Formula; Symmetry; System; expt.; Method; Remark; Result
CuSbTe2; P-4m2; -; -; SevenNet-0 (machine-learned potential); -; lowest optical phonon at the zone centre (negative if imaginary) 35.03 cm⁻¹
In8Te3Se3S2; P3m1; uniaxial strain ε = -1.2% along [1-100]; -; HSE06@PBE; -; calculated band gap 0.7 eV
GeSi2N4; Pm; biaxial ε∥ = -2%, (100) plane; -; PBEsol; -; "longest distance from N to its first shell of neighbours 1.825 Å; strain normal to the (100) plane 1.579 %"
hcp Rh; -; uniaxial strain ε = +0.5% along [0001]; -; r²SCAN; -; "density of states within about 0.2 eV of the Fermi level 1.632 states/eV per atom; energy relative to the unstrained cell 0.424 meV/atom; uniaxial stress, positive in tension 1.501 GPa"
Y4Ga3AlN8; P-4; -; -; PET-MAD-S 1.6 (machine-learned potential); -; bulk modulus 143 GPa
Si2GeO6; C222; at 10 GPa; -; PBEsol; -; "longest distance from O to its first shell of neighbours 1.712 Å; change in volume -8.035 %"
Ti4C3; R3m; uniaxial strain ε = +1% along [0001]; -; PBEsol; -; volume 11 Å³/atom
Mg2LaCo9; R-3m; -; -; PET-OMat-S (machine-learned potential); -; "shear modulus (Hill average) 39.63 GPa; Young's modulus (Hill average) 106.2 GPa; elastic constant C11 153.2 GPa; elastic constant C12 92.93 GPa; elastic constant C13 75.48 GPa; elastic constant C33 204.0 GPa"
ScBi2FeO6; R3; +0.75% biaxial strain in the (0001) plane; -; LAK; not the ground state; largest spin moment on one atom 4.129 μB
WReS3Se; -; 2D form, in-plane uniaxial ε = -1.5%, ⊥ shortest lattice translation; -; PBE; -; "lattice constant a 3.198 Å; lattice constant b 5.474 Å; mean distance to the nearest neighbour 2.418 Å; height between the outermost atoms 3.445 Å; shortest distance from Se to its first shell of neighbours 2.513 Å; longest distance from Se to its first shell of neighbours 2.555 Å"
ordered ZnS0.75Se0.25; Pm; uniaxial strain ε = +1.5% along [001]; -; PBEsol; -; calculated band gap 1.7 eV
CuPt-ordered Ga0.5Al0.5As; R3m; -; -; PET-OMAD-S (machine-learned potential); -; volume 23 Å³/atom
Sn2CGe; P-4m2; at a pressure of 6 GPa; -; PBE+D3(BJ)+SOC; -; volume 21 Å³/atom
matlockite-type SrFCl; P4/nmm; biaxial ε∥ = +1.2%, (001) plane; -; PBEsol; doubtful; hole mass (harmonic mean over directions) 1.461 m_e
2H-WSe2; -; biaxial ε∥ = +1%, (0001) plane; "unstrained WSe2 (P63/mmc): a = 3.28 Å; unstrained WSe2 (hexagonal, P63/mmc): density = 9 g/cm³"; PBE+D3(BJ); -; "lattice constant a 3.310 Å; lattice constant c 12.72 Å; density 9.400 g/cm³; mean distance to the nearest neighbour 2.540 Å; shortest distance from Se to its first shell of neighbours 2.540 Å; longest distance from Se to its first shell of neighbours 2.540 Å"
wurtzite HgTe; P63mc; +2.4% biaxial strain in the (11-20) plane, other dimensions held; -; Stillinger-Weber (force field); -; lowest optical phonon at the zone centre (negative if imaginary) 37.79 cm⁻¹
K2VGe3O9; P6_3/m; -; -; PBE+U; -; volume 15 Å³/atom
RhCo3; P-6m2; +3.6% uniaxial strain along [0001], other dimensions held; -; PBEsol; -; net moment 0.0 μB/atom
Pb2ZrSnO6; P4mm; -; -; AM05; -; mean electron mass 0.37 m_e
Ga2Cu; P4/mmm; -; -; RPBE; doubtful; mean Fermi velocity 10.61 10⁵ m/s
Ag2ZnO2; P21/c; +2% biaxial strain in the (100) plane; -; PBE; -; "lattice constant a 8.147 Å; lattice constant b 5.883 Å; lattice constant c 6.358 Å; density 6.826 g/cm³; mean distance to the nearest neighbour 2.072 Å; shortest distance from O to its first shell of neighbours 1.973 Å"
ScGeSbTe4; Cmme; biaxial ε∥ = -0.8%, (001) plane; -; MACE-MPA-0 (machine-learned potential); -; "energy relative to the unstrained cell 0.879 meV/atom; mean in-plane stress, positive in tension -0.581 GPa"
BaSrZr2O6; Pmm2; -; -; PBEsol; -; "density 5.806 g/cm³; mean distance to the nearest neighbour 2.209 Å; lattice constant a 4.155 Å; lattice constant b 8.303 Å; lattice constant c 4.173 Å; mean distance from the Zr site to its 6 nearest neighbours 2.082 Å"
TiCrN2; P4/mmm; -; -; optB86b-vdW; -; volume 9 Å³/atom
KBe2BO3H2; R32; -; -; PBE; -; hole mass (harmonic mean over directions) 2.232 m_e
ordered Sr0.5Ca0.5O; P-6m2; uniaxial strain ε = +2% along [1-100]; -; PBE0@PBE; -; calculated smallest direct gap 5.615 eV
In2PI; P-6m2; at a pressure of 4 GPa; -; rev-vdW-DF2; -; volume 30 Å³/atom
SnPt2Se6; P-3m1; uniaxial ε_[0001] = +3%, ε⊥ = 0; -; rev-vdW-DF2; -; density of states within about 0.2 eV of the Fermi level 0.150 states/eV per atom
NiAs-type CrTe; P63/mmc; -; ordered moment = 2.45 μB (NiAs type, for Cr); LDA; -; "density of states within about 0.2 eV of the Fermi level 0.573 states/eV per atom; mean Fermi velocity 3.530 10⁵ m/s; spin polarisation near the Fermi level 40.38 %; largest spin moment on one atom 3.345 μB"
ordered Mg0.75Hg0.25O; Cmmm; (100) biaxial strain, ε∥ = -2.25%, ε⊥ = 0; -; PBE; -; "mean distance to the nearest neighbour 2.120 Å; shortest distance from O to its first shell of neighbours 2.057 Å; longest distance from O to its first shell of neighbours 2.374 Å"
Ta3Zr2CrN6; P3m1; at the lattice parameters of Ta3Mo2CrN6; -; PBE; -; calculated band gap 0.0 eV
ordered W0.75Mo0.25Se2; P-6m2; uniaxial strain ε = -0.75% along [1-100]; -; rev-vdW-DF2; -; calculated band gap 0.9 eV